K2PtP2 (space group No. 63) | r2SCAN+rVV10 | ΔEf: -0.63 eV per atom